Computed values

Within HISS, an In-for-Ga substitution neighboring a N monovacancy in GaN (net spin moment: 0 μB for charge +3, 1 μB for charge +2) (remark: from an extrapolated curve; such barriers missed their lab check, and real ones can be far lower) is found to have a classical activation energy for electron capture at charge +3, from the CC diagram of 1.71 eV.
Within DD-r²SCAN, a Sr-for-Hf substitution neighboring the H interstitial in monoclinic HfO2 (space group No. 14) (net spin moment: 1 μB for charge -2, 0 μB for charge -3) (remark: one charge is never the lowest (negative U); the pair isn't bound at some charges; one vibration describes it poorly; the host also self-traps holes; from an extrapolated curve; such barriers missed their lab check, and real ones can be far lower) is found to have a classical thermal barrier for hole capture from the 1D configuration-coordinate model, starting charge state -3 of 0.92 eV.
Within HSE06 hybrid DFT, a Pt-for-Ga substitution in beta-Ga2O3 (space group No. 12) (at the Ga site with 6 O neighbors (average distance 2.00 Å), spin moment 0 μB in the +1 charge state and 1 μB in the 0 charge state) (remark: such barriers missed their lab check, and real ones can be far lower) is found to have a classical activation energy for electron capture at charge +1, from the CC diagram of 0.12 eV.
Within DD-r²SCAN, Pd on Si's site in beta-Si3N4 (space group P63/m) (net spin 2 μB at charge 0 and 3 μB at charge -1) (remark: the spin is unsure; such barriers missed their lab check, and real ones can be far lower) is found to have a classical thermal barrier for hole capture from the 1D configuration-coordinate model, starting charge state -1 of 0.71 eV and an E_b (Marcus), hole capture, q = -1 of 0.35 eV.